polar orthorhombic (Pca21) Hf0.5Zr0.5O2 with Gd on 12.5% of the cation sites and compensating vacancies on 3.12% of the O sites ((111) film at -2% biaxial strain, one quasi-random Hf14Zr14Gd4O62 cell, single domain, axis 1 the long one and 3 along the polarization as counted from fluorite) was studied in GGA-PBEsol (remark: not checked against measurements), where its elastic constant C44 equals 72 GPa, its elastic constant C55 equals 71 GPa and its elastic constant C66 equals 98 GPa. Within GGA-PBEsol, polar orthorhombic (Pca21) HfO2 with Ce on 18.8% of the cation sites (stress-free, one quasi-random Hf26Ce6O64 cell, single domain, axis 1 the long one and 3 along the polarization as counted from fluorite) (remark: not checked against measurements) is found to have an elastic constant C44 of 80 GPa, an elastic constant C55 of 74 GPa and an elastic constant C66 of 107 GPa. erbium-doped Hf0.5Zr0.5O2 in the polar Pca2_1 phase, Er on 6.25% of cation sites with compensating V_O on 1.56% of O sites ((001) film at 0% biaxial strain, one quasi-random Hf15Zr15Er2O63 cell, single domain, axis 1 the long one and 3 along the polarization as counted from fluorite) was studied in r²SCAN (remark: not checked against measurements), where its elastic constant C44 equals 85 GPa, its elastic constant C55 equals 77 GPa and its elastic constant C66 equals 114 GPa. polar orthorhombic (Pca21) HfO2 (stress-free, single domain, axis 1 the long one and 3 along the polarization as counted from fluorite) was studied in LDA (remark: not checked against measurements), where its elastic constant C44 equals 97 GPa, its elastic constant C55 equals 103 GPa and its elastic constant C66 equals 145 GPa. Hf0.5Zr0.5O2 in the polar orthorhombic Pca2_1 structure with Y replacing 6.25% and Ti replacing 3.12% of the cations, charge-balanced by vacancies on 1.56% of the O sites (stress-free, one quasi-random Zr15Hf14Y2TiO63 cell, single domain, axis 1 the long one and 3 along the polarization as counted from fluorite) was studied in r²SCAN (remark: not checked against measurements), where its elastic constant C44 equals 81 GPa, its elastic constant C55 equals 72 GPa and its elastic constant C66 equals 113 GPa. Within GGA-PBEsol, gadolinium-doped ZrO2 in the polar Pca2_1 phase, Gd on 6.25% of cation sites with compensating V_O on 1.56% of O sites ((111) film at +1% biaxial strain, one quasi-random Zr30Gd2O63 cell, single domain, axis 1 the long one and 3 along the polarization as counted from fluorite) (remark: not checked against measurements) is found to have an elastic constant C44 of 68 GPa, an elastic constant C55 of 64 GPa and an elastic constant C66 of 98 GPa. Within r²SCAN, barium-doped Hf0.5Zr0.5O2 in the polar Pca2_1 phase, Ba on 6.25% of cation sites with compensating V_O on 3.12% of O sites ((001) film at -2% biaxial strain, one quasi-random Hf15Zr15Ba2O62 cell, single domain, axis 1 the long one and 3 along the polarization as counted from fluorite) (remark: not checked against measurements) is found to have an elastic constant C44 of 89 GPa, an elastic constant C55 of 86 GPa and an elastic constant C66 of 118 GPa. polar orthorhombic (Pca21) HfO2 with Sr on 6.25% of the cation sites and compensating vacancies on 3.12% of the O sites ((111) film at -2% biaxial strain, one quasi-random Hf30Sr2O62 cell, single domain, axis 1 the long one and 3 along the polarization as counted from fluorite) was studied in LDA (remark: not checked against measurements), where its elastic constant C44 equals 85 GPa, its elastic constant C55 equals 83 GPa and its elastic constant C66 equals 106 GPa. Within LDA, Pca2₁ HfO2 with Y on 6.25% and Nb on 6.25% of the cation sites (stress-free, one quasi-random Hf28Y2Nb2O64 cell, single domain, axis 1 the long one and 3 along the polarization as counted from fluorite) (remark: not checked against measurements) is found to have an elastic constant C44 of 93 GPa, an elastic constant C55 of 97 GPa and an elastic constant C66 of 139 GPa. polar orthorhombic (Pca21) HfO2 with Al on 6.25% of the cation sites, Sc on 6.25% of the cation sites and compensating vacancies on 3.12% of the O sites (stress-free, one quasi-random Hf28Al2Sc2O62 cell, single domain, axis 1 the long one and 3 along the polarization as counted from fluorite) was studied in GGA-PBEsol (remark: not checked against measurements), where its elastic constant C44 equals 47 GPa, its elastic constant C55 equals 38 GPa and its elastic constant C66 equals 71 GPa. magnesium-doped ZrO2 in the polar Pca2_1 phase, Mg on 3.12% of cation sites with compensating V_O on 1.56% of O sites ((001) film at -2% biaxial strain, one quasi-random Zr31MgO63 cell, single domain, axis 1 the long one and 3 along the polarization as counted from fluorite) was studied in r²SCAN (remark: not checked against measurements), where its elastic constant C44 equals 83 GPa, its elastic constant C55 equals 88 GPa and its elastic constant C66 equals 129 GPa. Within LDA, polar orthorhombic (Pca21) HfO2 with Y on 12.5% of the cation sites and Nb on 12.5% of the cation sites (stress-free, one quasi-random Hf24Y4Nb4O64 cell, single domain, axis 1 the long one and 3 along the polarization as counted from fluorite) (remark: not checked against measurements) is found to have an elastic constant C44 of 89 GPa, an elastic constant C55 of 92 GPa and an elastic constant C66 of 133 GPa. strontium-doped ZrO2 in the polar Pca2_1 phase, Sr on 3.12% of cation sites with compensating V_O on 1.56% of O sites ((111) film at +1% biaxial strain, one quasi-random Zr31SrO63 cell, single domain, axis 1 the long one and 3 along the polarization as counted from fluorite) was studied in r2SCAN+rVV10 (remark: not checked against measurements), where its elastic constant C44 equals 81 GPa, its elastic constant C55 equals 74 GPa and its elastic constant C66 equals 105 GPa. Within r2SCAN+rVV10, polar orthorhombic (space group No. 29) Hf0.5Zr0.5O2 with Si on 6.25% of cation sites and uncompensated V_O on 3.12% of the O sublattice (stress-free, one quasi-random Hf15Zr15Si2O62 cell, single domain, axis 1 the long one and 3 along the polarization as counted from fluorite) (remark: not checked against measurements; the polar phase is strongly distorted) is found to have an elastic constant C44 of 77 GPa, an elastic constant C55 of 39 GPa and an elastic constant C66 of 89 GPa. polar orthorhombic (Pca21) Hf0.25Zr0.75O2 with Sc on 6.25% of the cation sites and compensating vacancies on 1.56% of the O sites (stress-free, one quasi-random Zr23Hf7Sc2O63 cell, single domain, axis 1 the long one and 3 along the polarization as counted from fluorite) was studied in LDA (remark: not checked against measurements), where its elastic constant C44 equals 82 GPa, its elastic constant C55 equals 87 GPa and its elastic constant C66 equals 121 GPa. cobalt-doped ZrO2 in the polar Pca2_1 phase, Co on 6.25% of cation sites with compensating V_O on 3.12% of O sites (stress-free, one quasi-random Zr30Co2O62 cell, single domain, axis 1 the long one and 3 along the polarization as counted from fluorite) was studied in HSE (remark: not checked against measurements), where its elastic constant C44 equals 76 GPa, its elastic constant C55 equals 63 GPa and its elastic constant C66 equals 100 GPa. Within LDA, Pca2₁ HfO2 with Al on 6.25% and V on 6.25% of the cation sites (stress-free, one quasi-random Hf28Al2V2O64 cell, single domain, axis 1 the long one and 3 along the polarization as counted from fluorite) (remark: not checked against measurements) is found to have an elastic constant C44 of 83 GPa, an elastic constant C55 of 76 GPa and an elastic constant C66 of 117 GPa. polar orthorhombic (Pca21) ZrO2 with Gd on 3.12% of the cation sites and F on 1.56% of the anion sites (stress-free, one quasi-random Zr31GdO63F cell, single domain, axis 1 the long one and 3 along the polarization as counted from fluorite) was studied in r2SCAN+rVV10 (remark: not checked against measurements), where its elastic constant C44 equals 86 GPa, its elastic constant C55 equals 87 GPa and its elastic constant C66 equals 122 GPa. Within LDA, polar orthorhombic (Pca21) HfO2 with Ce on 12.5% of the cation sites ((111) film at -2% biaxial strain, one quasi-random Hf28Ce4O64 cell, single domain, axis 1 the long one and 3 along the polarization as counted from fluorite) (remark: not checked against measurements) is found to have an elastic constant C44 of 90 GPa, an elastic constant C55 of 94 GPa and an elastic constant C66 of 132 GPa. Within GGA-PBEsol, Pca2₁ Hf0.5Zr0.5O2 with La on 12.5% and Ta on 12.5% of the cation sites (stress-free, one quasi-random Hf12Zr12La4Ta4O64 cell, single domain, axis 1 the long one and 3 along the polarization as counted from fluorite) (remark: not checked against measurements; the polar phase is strongly distorted) is found to have an elastic constant C44 of 58 GPa, an elastic constant C55 of 27 GPa and an elastic constant C66 of 66 GPa. Within LDA, orthorhombic Pca2₁ Hf0.5Zr0.5O2 ((101) film at +1% biaxial strain, one quasi-random Hf16Zr16O64 cell, single domain, axis 1 the long one and 3 along the polarization as counted from fluorite) (remark: not checked against measurements) is found to have an elastic constant C44 of 88 GPa, an elastic constant C55 of 91 GPa and an elastic constant C66 of 131 GPa. gadolinium-doped HfO2 in the polar Pca2_1 phase, Gd on 6.25% of cation sites with compensating V_O on 1.56% of O sites (stress-free, one quasi-random Hf30Gd2O63 cell, single domain, axis 1 the long one and 3 along the polarization as counted from fluorite) was studied in r²SCAN (remark: not checked against measurements), where its elastic constant C44 equals 90 GPa, its elastic constant C55 equals 80 GPa and its elastic constant C66 equals 119 GPa. Pca2₁ HfO2 with Y on 6.25% and Ta on 6.25% of the cation sites ((001) film at 0% biaxial strain, one quasi-random Hf28Y2Ta2O64 cell, single domain, axis 1 the long one and 3 along the polarization as counted from fluorite) was studied in r²SCAN (remark: not checked against measurements), where its elastic constant C44 equals 94 GPa, its elastic constant C55 equals 89 GPa and its elastic constant C66 equals 131 GPa. Within LDA, polar orthorhombic (Pca21) Hf0.5Zr0.5O2 with Ba on 3.12% of the cation sites and compensating vacancies on 1.56% of the O sites ((001) film at -3% biaxial strain, one quasi-random Zr16Hf15BaO63 cell, single domain, axis 1 the long one and 3 along the polarization as counted from fluorite) (remark: not checked against measurements) is found to have an elastic constant C44 of 92 GPa, an elastic constant C55 of 101 GPa and an elastic constant C66 of 144 GPa. magnesium-doped Hf0.5Zr0.5O2 in the polar Pca2_1 phase, Mg on 3.12% of cation sites with compensating V_O on 1.56% of O sites ((111) film at -1% biaxial strain, one quasi-random Zr16Hf15MgO63 cell, single domain, axis 1 the long one and 3 along the polarization as counted from fluorite) was studied in LDA (remark: not checked against measurements), where its elastic constant C44 equals 86 GPa, its elastic constant C55 equals 92 GPa and its elastic constant C66 equals 128 GPa. Within LDA, Pca2₁ ZrO2 with Ca on 3.12% and Nb on 6.25% of the cation sites (stress-free, one quasi-random Zr29Nb2CaO64 cell, single domain, axis 1 the long one and 3 along the polarization as counted from fluorite) (remark: not checked against measurements) is found to have an elastic constant C44 of 84 GPa, an elastic constant C55 of 91 GPa and an elastic constant C66 of 128 GPa. Within r2SCAN+rVV10, dysprosium-doped ZrO2 in the polar Pca2_1 phase, Dy on 12.5% of cation sites with compensating V_O on 3.12% of O sites (stress-free, one quasi-random Zr28Dy4O62 cell, single domain, axis 1 the long one and 3 along the polarization as counted from fluorite) (remark: not checked against measurements; a more distorted form of the stress-free polar phase is lower) is found to have an elastic constant C44 of 70 GPa, an elastic constant C55 of 68 GPa and an elastic constant C66 of 99 GPa. Within LDA, beryllium-doped HfO2 in the polar Pca2_1 phase, Be on 3.12% of cation sites with compensating V_O on 1.56% of O sites (stress-free, one quasi-random Hf31BeO63 cell, single domain, axis 1 the long one and 3 along the polarization as counted from fluorite) (remark: not checked against measurements) is found to have an elastic constant C44 of 90 GPa, an elastic constant C55 of 92 GPa and an elastic constant C66 of 131 GPa. gallium-doped ZrO2 in the polar Pca2_1 phase, Ga on 6.25% of cation sites with compensating V_O on 1.56% of O sites ((001) film at -2% biaxial strain, one quasi-random Zr30Ga2O63 cell, single domain, axis 1 the long one and 3 along the polarization as counted from fluorite) was studied in LDA (remark: not checked against measurements), where its elastic constant C44 equals 71 GPa, its elastic constant C55 equals 73 GPa and its elastic constant C66 equals 121 GPa. Within HSE, HfO2 in the polar orthorhombic Pca2_1 structure with La replacing 6.25% and Al replacing 6.25% of the cations, charge-balanced by vacancies on 3.12% of the O sites (stress-free, one quasi-random Hf28La2Al2O62 cell, single domain, axis 1 the long one and 3 along the polarization as counted from fluorite) (remark: not checked against measurements; the polar phase is strongly distorted) is found to have an elastic constant C44 of 69 GPa, an elastic constant C55 of 45 GPa and an elastic constant C66 of 79 GPa. strontium-doped Hf0.5Zr0.5O2 in the polar Pca2_1 phase, Sr on 3.12% of cation sites with compensating V_O on 1.56% of O sites ((001) film at -1% biaxial strain, one quasi-random Zr16Hf15SrO63 cell, single domain, axis 1 the long one and 3 along the polarization as counted from fluorite) was studied in LDA (remark: not checked against measurements), where its elastic constant C44 equals 89 GPa, its elastic constant C55 equals 93 GPa and its elastic constant C66 equals 129 GPa. Within GGA-PBEsol, erbium-doped HfO2 in the polar Pca2_1 phase, Er on 12.5% of cation sites with compensating V_O on 3.12% of O sites (stress-free, one quasi-random Hf28Er4O62 cell, single domain, axis 1 the long one and 3 along the polarization as counted from fluorite) (remark: not checked against measurements) is found to have an elastic constant C44 of 74 GPa, an elastic constant C55 of 55 GPa and an elastic constant C66 of 100 GPa.